Simulation summary

Formula  Symmetry  Method  Result  experimental value
KNaSi$_2$O$_5$  P2$_1$/c, #14  r2SCAN shifted to the HSE06 gap  n$_∞$ 1.54; ion-clamped dielectric constant 2.37; optical constant n at 589 nm 1.55; Δn (long-wavelength limit) 0.011; birefringence value (Δn) at λ = 589 nm 0.011; reciprocal dispersive power 74  -
Sr$_2$Pd$_2$Cu  C2/c, #15  DFT (r2SCAN)  ρλ along the worst axis 31.1 ×10⁻¹⁶ Ω m²  -
Fe$_2$Ni$_3$Al  Cmmm, #65  DFT (r2SCAN)  g(E$_F$) 0.51 per eV per atom  -
Y$_3$Ga$_3$Cr$_2$O$_{12}$  Ia-3d, #230  r2SCAN+U  energy above hull (E$_{hull}$) 0.0 meV/atom; density 5.53 g/cm^3  -
Mn13FeSi2O22  P-3m1  hybrid DFT (HSE06)  computed band gap 0.00 eV  -
C$_{19}$H$_{12}$CoN$_4$O$_4$  Cc, #9  r2SCAN+rVV10  computed band gap 1.59 eV  -
LiBH$_3$  C2/m, #12  DFT (r2SCAN)  occupation n_2p per B atom 2.9; occupied B 2p band centre relative to the VBM -2.32 eV; occupation n_1s per H atom 1.0; occupied H 1s band centre relative to the VBM -3.94 eV  -
Rb2BaCdSb2  Pmc21  r2SCAN+rVV10  mean Bader charge on rubidium atoms 0.70 e; mean Bader charge on barium atoms 1.28 e; mean Bader charge on cadmium atoms 0.16 e; mean Bader charge on antimony atoms -1.42 e  -
YZnPS  R-3m, #166  hybrid DFT (HSE06)  computed minimum direct band gap 1.94 eV; bandgap calculated with spin–orbit coupling (SOC) 1.75 eV  -
Rb$_3$AgSe$_2$  R-3c, #167  r2SCAN+rVV10  energy separation ΔE to the next valence band 0.00 eV  -
V$_3$Mo$_7$  C2/m, #12  DFT (r2SCAN)  CIELAB lightness 81; redness (a*) -1; color parameter b* 2; C*$_{ab}$ 2  -
NiNb$_4$Se$_8$  P6$_3$/mmc, #194  hybrid DFT (HSE06)  computed minimum direct band gap 0.30 eV  -
BaCaAsH  P6$_3$mc, #186  r2SCAN+rVV10  computed band gap 1.94 eV  -
Y$_2$Co$_2$Te  P6$_3$/mmc, #194  DFT (r2SCAN)  σ$_{abs}$/V for a small spherical nanoparticle in water at λ = 400–700 nm 14 μm²/μm³; σ$_{abs}$/V for a small spherical nanoparticle in water at λ = 700–1350 nm 5.2 μm²/μm³  -
NbMo$_3$Ga$_2$C$_2$  P3m1, #156  DFT (r2SCAN)  mean Bader charge on niobium atoms 1.24 e; mean Bader charge on molybdenum atoms 0.87 e; mean Bader charge on gallium atoms -0.36 e; mean Bader charge on carbon atoms -1.56 e  -
Ta$_2$Sn  I4/mmm, #139  DFT (r2SCAN)  σ$_{abs}$/V for a small spherical nanoparticle in water at λ = 400–700 nm 11 μm²/μm³; σ$_{abs}$/V for a small spherical nanoparticle in water at λ = 700–1350 nm 4.4 μm²/μm³  -
SrCa$_2$Ga$_2$  P4/mbm, #127  DFT (r2SCAN)  V$_{zz}$ at the Sr nucleus 5.51 ×10²¹ V/m²; η of the EFG at Sr 0.00; magnitude of C$_Q$(Sr) 40.6 MHz; highest pure quadrupole resonance frequency of strontium 6.77 MHz; V$_{zz}$ at the Ca nucleus 2.26 ×10²¹ V/m²; η of the EFG at Ca 0.31  -
Pd4Ag  Immm  DFT (r2SCAN)  volume magnetization μ$_{0M}$ 0.18 T; P(E$_F$) -63 %  -
VMoNi$_2$  P4/mmm, #123  DFT (r2SCAN)  average Bader volume per V atom 9.6 Å3; average Bader volume per Mo atom 14.4 Å3; average Bader volume per Ni atom 12.4 Å3  -
CaNbGe  P4/nmm  DFT (r2SCAN)  unscreened Drude plasma energy 3.42 eV; unscreened plasma energy (minimum over polarisation directions) 0.98 eV; lowest plasmon energy 15.66 eV; solar-weighted absorptance of an optically thick sample 52 %; T$_{vis}$ of a 10 nm film 24 %; bandwidth of hyperbolic dispersion 0.58 eV  -
Rb$_2$Pt(H$_2$O$_2$)(CN)$_4$  C2/c, #15  DFT (r2SCAN)  hole mass parallel to the c-axis 0.19 m_0  -
Pt$_9$Cu$_2$In  P4/mmm, #123  DFT (r2SCAN)  closest Pt–Cu contact distance 2.72 Å; shortest Pt–Pt distance 2.73 Å; closest Pt–In contact distance 2.78 Å  -
K$_4$Mg$_3$Cl$_{10}$  I4/mmm, #139  r2SCAN+rVV10  effective hole mass parallel to the ab plane 2.8 m_0; hole mass parallel to the c-axis 12 m_0  -
C$_{20}$H$_{15}$NO$_3$  P-1, #2  r2SCAN + spin-orbit coupling  spin-orbit-induced spin splitting in the valence band 0.00 meV; spin-splitting parameter α of the valence band 0.00 eV Å; conduction-band spin splitting Δ$_c$ 0.00 meV; spin-splitting coefficient α$_{CB}$ 0.00 eV Å  -
C$_6$H$_{12}$N$_2$S$_4$  C2/m, #12  r2SCAN+rVV10 shifted to the HSE06 gap  refractive index along the b axis at 589 nm 1.64; n (λ = 589 nm, E at 26° to a) 1.98; refractive index (589 nm, 53° from c) 2.23  -
GeO2  P1  hybrid DFT (HSE06)  computed minimum direct band gap 5.30 eV; bandgap calculated with spin–orbit coupling (SOC) 5.30 eV  GeO2 (rutile, P42/mnm): band gap = 4.68 eV
Sc$_3$ZrPt$_2$  Pmc2$_1$, #26  DFT (r2SCAN)  real part of the relative permittivity at 633 nm 2.0; ε″(633 nm) 19  -
TaVSe$_3$  C2/m, #12  hybrid DFT (HSE06)  magnitude of the largest V magnetic moment within atomic spheres 1.01 μB; magnitude of the largest Ta magnetic moment within atomic spheres 0.19 μB  -
Tl$_2$SnCl$_2$F$_4$  C2/m, #12  r2SCAN+rVV10  closest Sn–F contact distance 1.98 Å; closest Sn–Cl contact distance 2.43 Å; closest Tl–F contact distance 2.87 Å  -
BaAg$_2$SiTe$_2$S$_2$  C2, #5  r2SCAN+rVV10  V$_{zz}$ at the Si nucleus 1.44 ×10²¹ V/m²; η of the EFG at Si 0.58; V$_{zz}$ at the Te nucleus 36.4 ×10²¹ V/m²; η of the EFG at Te 0.81; V$_{zz}$ at the S nucleus 9.62 ×10²¹ V/m²; η of the EFG at S 0.84  -
V$_3$Mo$_4$  R-3, #148  DFT (r2SCAN)  CIELAB lightness 82; redness (a*) -2; color parameter b* 3; C*$_{ab}$ 3  -
Ho(CH3ON)2(HCO2)3  C2  DFT (r2SCAN)  electron effective mass along the b axis 3.4 m_0; effective mass of electrons at an angle of 9° to the crystallographic c axis 20 m_0; conduction-band effective mass 9° off the bc-plane normal 43 m_0  -